Calculated properties

According to r²SCAN+rVV10, Sb2Te3 (R-3m) (tetradymite structure, in shear on (0001) along [1-100], other stresses relaxed) (remark: this method missed its lab check) has a theoretical strength in shear τth (first local maximum of the Cauchy stress) of 0.49 GPa and a τ_ideal/G of 0.030.
At the HSE06-D3(BJ) on r²SCAN+rVV10 geometries level, one H₂ molecule on free-standing pristine monolayer 1H-MoTe₂ (remark: r2SCAN+rVV10 missed its lab check on the few such cases measured) shows a ΔE_ads in the physisorption well (negative when bound) of -0.049 eV.
According to HSE06 ΔSCF on r²SCAN geometries, an O atom (neighbours Zn at 1.95 Å (which has 5 O), In at 2.17 Å (5 O), In at 2.20 Å (5 O), In at 2.29 Å (7 O); 2.58 Å from the defect) at interstitial H (charge -1; as H on metal; nearest metals Zn at 1.7 Å, In at 1.9 Å, In at 3.1 Å, Zn at 3.2 Å and In at 3.2 Å) in amorphous In-Ga-Zn-O (In:Ga:Zn = 4:1:1) (remark: not checked against measurements; a learned potential made the glass; usually not the lowest form at this charge; without the cell's charged background, about 0.2 eV higher per unit of positive charge) has a ΔBE(O 1s) relative to the O mean in the defect-free film of -0.68 eV.
According to r²SCAN ΔSCF on r²SCAN+rVV10 geometries, an O atom (in C6H5CoO; bonded to C) of the adsorbed product of the step CoCp(CO)2 → Co(C5H5)(CO)* + CO* on bare Cu(110) (coverage 0.93 per nm²) (remark: not checked against measurements; the product may have lower forms) has a ΔEB(O 1s) + Φ(adsorbate-free surface), relative to gaseous (C5H5)Co(CO)2, O bonded to C of -3.35 eV, an initial-state part of the O 1s shift (relative to O bonded to C in gaseous CoCp(CO)2, after adding the adsorbate-free surface's work function) of -0.33 eV and a final-state (screening) part of the O 1s shift (relative to O bonded to C in gaseous CoCp(CO)2, after adding the adsorbate-free surface's work function) of -3.02 eV.
At the r²SCAN-D4//ωB97X-D3(BJ) level, the gas-phase dissociative ionization e⁻ + Y(iPr)Cl₂ → YCl₂⁺ + iPr + 2 e⁻ (remark: not checked against measurements) shows a thermochemical threshold at 0 K of 8.96 eV.
At the HSE06 on r²SCAN geometries level, a Ga atom (bonded to 4 O; to 5 O without the defect; 3.11 Å from the defect) at interstitial H (charge -1; as a hydroxyl; nearest metals Ga at 2.4 Å, In at 2.6 Å, Ga at 2.7 Å, Ga at 2.8 Å and Ga at 3.1 Å) in amorphous In-Ga oxide (In:Ga = 1:2) (remark: such values missed their lab check; a learned potential made the glass; metals trap two of the electrons, and in HSE06 such forms are almost never as stable as charge +1; includes a lasting rearrangement of the glass) shows a ⁷¹Ga NMR quadrupolar coupling parameter C_Q of 16.2 MHz.
At the r2SCAN meta-GGA level, a substitutional N impurity at the O site complexed with a missing Ga atom (N_O–v_Ga) in beta-Ga₂O₃ (CN(Ga site) = 4 O at 1.84 Å on average, CN(O site) = 3 Ga at 1.87 Å on average, total moment 1 μ_B in the -1 charge state and 0 μ_B in the -2 charge state, using the metastable structure of the -2 charge state) (remark: one charge is never the lowest (negative U)) shows a mass-weighted displacement ΔQ between charge states -1 and -2 of 4.74 amu^½ Å and a max. atomic displacement, -1/-2 of 0.49 Å.
According to r²SCAN with half a core hole, an O atom (neighbours In at 2.06 Å (which has 5 O), In at 2.10 Å (5 O), In at 2.18 Å (5 O)) in amorphous ternary oxide containing indium and zinc in a mole ratio of 5 to 1 (pristine, quenched model 2, 1 eV broadening, energies calibrated against the measured ZnO peak) (remark: not checked against measurements; a learned potential made the glass) has an O K-edge XANES peak height (absolute cross section, peak 1 of 3) of 0.92 Mb, a σ_abs at O K-edge peak 2 of 3 of 0.89 Mb and an O K-edge XAS peak height (absolute cross section, 3rd of 3 peaks) of 0.61 Mb.
According to r2SCAN meta-GGA, an In atom (bonded to 5 O; 3.28 Å from the defect) at interstitial H (charge +1; as a hydroxyl; nearest metals Zn at 2.4 Å, Zn at 2.5 Å, Zn at 2.6 Å, In at 2.7 Å and Zn at 3.0 Å) in amorphous In-Zn oxide (In:Zn = 1:2) (remark: such values missed their lab check, which had only other elements; a learned potential made the glass; the sign means little, as η is near 1) has a ¹¹⁵In quadrupolar coupling constant C_Q of -164 MHz and an asymmetry parameter of the nuclear quadrupole interaction of 0.91.
According to transition-state theory on r²SCAN+rVV10, the etch step (*Ge)2(*GeH)Si(OH) + H2O(g) → (*Ge)2Si(OH)2 + *GeH2 (H2O breaking the Si-Ge dimer bond) on dimerized Si₀.₅Ge₀.₅(100) with OH at the Si end and H at the Ge end of each dimer, on alternating sides of the row (site: Si, initial bonds: O 1.66 Å, Ge 2.39 Å, Ge 2.39 Å, Ge 2.46 Å, bond broken: 2.46 Å, cell area: 1.22 nm²) (remark: this method missed its lab check on barriers; one random arrangement of the alloy) has a log10 of the elementary-step rate per free surface site in s⁻¹ from the gas at p = 1 Torr and T = 25 °C of -10.0, a log10 of the elementary-step rate per free surface site in s⁻¹ from the gas at p = 1 Torr and T = 250 °C of -4.8, a log10 of the elementary-step rate per free surface site in s⁻¹ from the gas at p = 1 Torr and T = 600 °C of -1.9, a log10 of the rate constant in s⁻¹ for reaction from the adsorbed state at 25 °C of -8.5, a log10 of the rate constant in s⁻¹ for reaction from the adsorbed state at 250 °C of 0.5 and a log10 of the rate constant in s⁻¹ for reaction from the adsorbed state at 600 °C of 5.3.
According to r²SCAN on HSE06 geometries, a substitutional F impurity at the O site complexed with the H interstitial (F_O–Hᵢ) in zircon-type HfSiO₄ (charge +1, spin 1/2, about C1 symmetry, nucleus: O with 1 Si at 1.64 Å and 2 Hf at 2.14 to 2.27 Å, 2.19 Å from the atom with the most spin) (remark: this charge is never the stable one; the sign means little, as η is near 1) has a nuclear quadrupole coupling constant of ¹⁷O of -2.86 MHz.
According to r²SCAN+rVV10 with HSE06 band edges, a substitutional Pt impurity at the Zn site (Pt_Zn) in zinc telluride (ZnTe) (F4̄3m) (remark: such peaks were too low in GaN) has an emission maximum assuming radiative electron capture by a center of charge 0 of 1.08 eV.
At the rev-vdW-DF2 level, the reaction Ta(NH2)Cp(CO)3* → TaCp(CO)3* + NH2* on N-terminated ε-TaN(10-11) shows a tantalum-nitrogen distance in the activated complex (bond being broken) of 2.62 Å, an absolute value of the transition-state imaginary frequency, frozen slab of 90 1/cm, a net charge on the adsorbate at the saddle point (Bader partitioning) of -2.35 e and a ZPE(TS) − ZPE(reactant state) of -0.02 eV.
According to r2SCAN meta-GGA, vacancy-mediated migration of Os in molybdenum carbide (MoC) (P6̄m2) (substituting for Mo, as a complex with a vacant Mo site) has a QTAIM (Bader) net atomic charge of Os at the saddle point of 0.69 e, a m_Os at the TS of 0 μ_B, a defect relaxation volume in the saddle-point configuration of -0.9 Å3 and a d_min(Os-C) at the TS of 2.12 Å.
At the harmonic transition-state theory on RPBE//rev-vdW-DF2 level, the dissociation of adsorbed CH₃OH to adsorbed CH₃ and OH on the Ir(111) surface with CO preadsorbed at a coverage of 3.9 nm⁻² (simulation cell of 1.03 nm² in the surface plane) shows a log10(k_rev/s⁻¹) at 300 °C, per site at unit coverages of -2.7 and a log10 of the unblocked reaction probability per gas-surface encounter at 300 °C (no blocking by the layer) of -24.0.
At the RPBE//rev-vdW-DF2 level, the reaction 2/3 Rh(s) + Rh(hfac)(CO)2(g) → 5/3 RhF3(s) + 5 C(s) + 2 CO2(g) + HF(g) (hfac: hexafluoroacetylacetonate) (remark: this method missed its lab check, putting depositions too far uphill) shows a ΔE_elec of reaction of -0.99 eV, a reaction free energy ΔG(T = 200 °C, pi = 1 bar for each gas) of -1.88 eV, a reaction free energy ΔG(T = 300 °C, pi = 1 bar for each gas) of -2.05 eV and a reaction free energy ΔG(T = 400 °C, pi = 1 bar for each gas) of -2.21 eV.